First-principles data

Ga4AlAs5 (Cm), (010) surface, 4.1 Å film; AM05; electron affinity 3.43 eV